DFT results

Au7Cu (C2/m), +3% biaxial strain in the (100) plane, other dimensions held; EAM (force field); energy relative to the unstrained structure 28.52 meV/atom; average in-plane normal stress (+ tensile, − compressive) 8.576 GPa
stishovite (silicon(IV) oxide) (P4_2/mnm), at 8 GPa; MACE-MPA-0+D3(BJ) (machine-learned potential); stiffness matrix element C44 253.1 GPa [observed: SiO2 (stishovite (rutile structure), P42/mnm) at ambient pressure: C44 252 GPa (298 K)]
HfSnC2 (P3m1); PET-OMat-S (machine-learned potential); volume 16 A^3/atom
Mg2BiBr (R-3m); PBE; formation enthalpy -0.5 eV/atom
PdPtNi2 (Cmmm), on the lattice of FePtNi2; LAK; magnetic moment 0.6 Bohr magnetons per atom
Ga2Al2SbPAs2 (Ama2); TPSS (remark: doubtful: it includes the strain energy of another functional's geometry); formation enthalpy -0.3 eV/atom
LaYAl2O6 (P4/mmm), +1.5% biaxial strain in the (001) plane; PW91; theoretical direct band gap 3.238 eV
In2ScAlN4 (Cm), -2% uniaxial strain along [100]; PBE; direction-averaged hole mass mh (harmonic mean) 1.256 m_0; energy relative to the unstrained structure 3.004 meV/atom; uniaxial stress (tension positive) -3.341 GPa